crystal & symmetry & case & method & remark & result \\
\hline
dissociation of adsorbed Al(CH$_3$CH(CH$_2$)CH$_3$)2(Cp) into adsorbed Al(CH$_3$CH(CH$_2$)CH$_3$)2 and adsorbed Cp on Al/Rh-terminated RhAl(110) & - & - & harmonic transition-state theory on rev-vdW-DF2 & this method missed its lab check on barriers; an adsorbate's ring lies on the surface, and has nearly left its metal; no saddle was found on the path & log10 of the forward rate constant in s⁻¹ (200 °C) 12.9; log10 of the forward rate constant in s⁻¹ (300 °C) 13.0; log10 of the forward rate constant in s⁻¹ (400 °C) 13.0 \\
initially bare rutile GeO$_2$(110) surface at HCl coverage of 3.7 nm⁻² & - & lateral cell area of 1.07 nm² & r2SCAN+rVV10 & from a provisional projection; sensitive to the slab's thickness & mean ICOHP of the intact back bonds to O before the modification (surface Ge bonded to 1 Cl of the added atoms) -6.25 eV; mean ICOHP of the intact back bonds to O after the modification (surface Ge bonded to 1 Cl of the added atoms) -5.42 eV \\
wurtzite ZnO & - & Li-for-Zn substitution adjacent to an O vacancy ($\mathrm{Li_{Zn}}$–$\mathrm{V_{O}}$), charge 0, spin 1/2, about Cs symmetry, nucleus: O with 4 Zn at 1.94 to 1.99 Å, 1.94 Å from the atom with the most spin, mean of 2 alike, the higher in isotropic coupling's size of 2 such & r2SCAN on HSE06 geometries & this charge is never the stable one & quadrupole coupling eQVzz/h of ¹⁷O -0.76 MHz; net spin on the atom (in its Voronoi cell) 0.035 electrons \\
nitrogen-doped polar orthorhombic ZrO$_2$ (space group Pca2_1), N on 3.12% of anion sites, compensating V_O on 1.56% of O sites & - & (111) thin film, ε$_{biaxial}$ = +2%, Zr$_{32}$O$_{61}$N$_2$ supercell, coherent switching by interchange of the polar and spacer layers & PBEsol & the same calculation in r2SCAN+rVV10 missed its lab check; real films switch at far lower fields & intrinsic coercive field from the path's steepest slope (forward) 6.8 MV/cm; intrinsic coercive field from the path's steepest slope (backward) 3.7 MV/cm \\
gaseous AlOI & - & name: iodooxoaluminium & binary-encounter-Bethe (BEB) theory on Hartree-Fock orbitals with an ωB97M-V threshold & this method missed its lab check & peak total electron-impact ionization cross section 9.37 Å² \\
short-circuited metal-ferroelectric-metal capacitor of P4mm PbTiO$_3$(001) with SrO-terminated SrRuO$_3$(001) as the metal & - & 17 cation planes thick, ending in TiO2, cubic perovskite SrRuO3 strained to fit the film, abrupt single-domain model, with Nb in place of all the outermost cations at its top interface, polarized away from the top interface, reached by spontaneous reversal from the opposite polarity & HSE06 band edges on the r2SCAN+rVV10 line-up & this method missed its lab check; sensitive to the k-mesh; carriers spilled into the film in r2SCAN+rVV10, so barriers and fields reflect a pinned band edge, not the interface; electrons in the film probably pin an interface's barrier & electron barrier (interface that the polarization points away from) 0.77 eV; electron barrier (interface that the polarization points toward) 0.16 eV; hole barrier (interface that the polarization points away from) 2.13 eV; hole barrier (interface that the polarization points toward) 2.75 eV \\
wurtzite InN & - & Mn-for-In substitution ($\mathrm{Mn_{In}}$) & DD-RSH-CAM & an unsure finite-size correction; a less sure level; less sure for a partly filled d or f shell; this method missed its lab check & transition level above valence band (+1/0) 0.41 eV; transition level below conduction band (+1/0) 0.27 eV \\
(CH$_3$)$_3$CN ligand loss, Mo((CH$_3$)$_3$CN)2(N(CH$_3$)$_2$)2* → Mo((CH$_3$)$_3$CN)(N(CH$_3$)$_2$)2* + (CH$_3$)$_3$CN*, on the (110) surface of molybdenum carrying 5.7 preadsorbed CH$_3$ per nm² & - & simulation cell of 1.75 nm² in the surface plane & harmonic transition-state theory on RPBE//rev-vdW-DF2 & getting through the layer probably has a higher barrier; may be too fast, as any rise to the separated fragments isn't counted & log10 of the reaction probability per collision from the gas (300 °C, if the layer doesn't block it) -57.7 \\
Si dangling bond (backed by three O) with added NH2 near the interface of nitrided SiO2 on Si(001) & - & 5.9 Å into the a-SiO$_2$ from interface 1 & HSE06 & one site in one model; the site was built around H, so may be tight; a lower structure may be missing; not checked against measurements & binding energy (positive if bound) relative to a free NH2 radical (charge 0 before and after) 4.12 eV; binding energy (positive if bound) relative to a free NH2 radical (Fermi level at the VBM of Si) 3.94 eV; binding energy (positive if bound) relative to a free NH2 radical (Fermi level at mid-gap of Si) 4.12 eV; binding energy (positive if bound) relative to a free NH2 radical (Fermi level at the CBM of Si) 4.12 eV \\
GaN(0001) with OH (θ = 3/4) and H$_2$O (θ = 1/4) coadsorbed on separate top-layer Ga atoms & - & Si atom (in SiH3; bonded to 3 H, and to O of the surface) of the adsorbed product of the step O-H* + SiH3(NiPr2) → O-SiH3* + HNiPr2, adsorbate coverage of 0.95 per nm² & HSE06 ΔSCF on r2SCAN+rVV10 geometries & not checked against measurements; the slab has an unscreened polarization field; the surface is metastable, as it has a lower form; the product may have lower forms & core-level Si 2p3/2 binding-energy shift (relative to Si bonded to 3 H and N in gaseous SiH3(NiPr2)) -0.57 eV \\
NH$_2$ overlayer on RuAl(110) with both Al and Ru exposed & - & simulation cell of 1.01 nm² in the surface plane & r2SCAN+rVV10//rev-vdW-DF2 & not checked against measurements; the slab's lower magnetic state isn't used & mean formation energy per adsorbate (13.8 per nm², against NH3(g) and H2(g)) -0.21 eV \\
oxygen interstitial close to the amorphous ZrO$_2$/amorphous Al$_2$O$_3$ interface & - & a-Al$_2$O$_3$, distance to interface 1 = 1.5 Å, q = +2: bonds to 1 Al + 3 Zr, q = -2: bonds to 3 Al + 1 Zr & r²SCAN & one site in one model; includes a wider rearrangement of the stack; not converged with the cell's size; the same calculation in HSE06 missed its lab check & effective correlation energy U (charge -1) -1.38 eV \\
GeAsSe & Pnna & interstitial Mn & r2SCAN+rVV10 & this charge state isn't settled & distance from the Mn atom to its nearest neighbour, Se (charge -2) 2.44 Å \\
bare β-Ga2O3(010) & - & C atom (in C2H6N; bonded to 3 H and N; one of 2 alike) of reacted SiMe2(NMe2)2 (split into C4H12NSi (on Ga and O) and C2H6N (on Ga)), coverage 0.73 per nm² & r2SCAN+rVV10 & the surface is metastable, as it has a lower form; other products may be lower & shortest bond length C-H 1.09 Å; longest bond length C-H 1.10 Å; bond length C-N 1.49 Å; height above the adsorbate-free surface's top heavy atom 2.2 Å \\
SiH$_3$SiH$_2$ on Ni/Si-terminated NiSi(111) + 1.3 iPr-amd/nm² precoverage & - & 1.54 nm² cell, iPr-amd: N,N'-diisopropylacetamidinate & rev-vdW-DF2 & - & shortest bond from adsorbate Si to surface Si 2.37 Å; Si-H bond length within the adsorbate 1.50 Å; Si-Si bond length within the adsorbate 2.35 Å \\
free-standing single layer of 1T-SnS$_2$ with one adsorbed silicon atom & - & - & r2SCAN+rVV10 + spin-orbit coupling & at one charge the adatom has sunk in, nearly as a split interstitial; the same atoms are lower as another defect; such values missed their lab check & transition level above valence band (+2/+1) -0.06 eV; transition level below conduction band (+2/+1) 2.02 eV; transition level relative to the vacuum level (+2/+1) -7.17 eV; transition level above valence band (+1/0) 2.12 eV; transition level below conduction band (+1/0) -0.16 eV; transition level relative to the vacuum level (+1/0) -4.99 eV \\